At the r2SCAN with HSE06 band edges level, interstitial tantalum (Ta_i) in terbium tantalate (TbTaO4) (C2/c) (remark: further charges may be stable; 4f levels left out) shows a donor level (+/0) above Ev of 4.39 eV, a donor level (+/0) below Ec of 1.32 eV, an acceptor level (0/−) above Ev of 4.71 eV and an acceptor level (0/−) below Ec of 1.00 eV.
According to hybrid DFT (HSE06), a complex of substitutional boron on the gallium site and a gallium-on-arsenic antisite (B_Ga–Ga_As) in zinc-blende gallium arsenide (remark: B_Ga–Ga_As(-2) can rearrange into a lower defect; B_Ga–Ga_As can rearrange into a lower defect) has a binding energy Eb (B_Ga⁰ + Ga_As²⁻ -> (B_Ga-Ga_As)²⁻, isolated defects minus complex) of 0.40 eV.
At the r2SCAN with HSE06 band edges level, interstitial tellurium (Te_i) in Ba4Nb2O12Te (R3m) (remark: further charges may be stable) shows an unpaired electron count at charge +6 of 0.00, an unpaired electron count at charge +5 of 1, an unpaired electron count at charge +4 of 0.00, an unpaired electron count at charge +2 of 0.00 and an unpaired electron count at charge 0 of 0.00.
At the r2SCAN with HSE06 band edges level, interstitial titanium (Ti_i) in titanium dioxide(B) (remark: further charges may be stable) shows an unpaired electron count at charge +4 of 0.00, an unpaired electron count at charge +3 of 1 and an unpaired electron count at charge +2 of 2.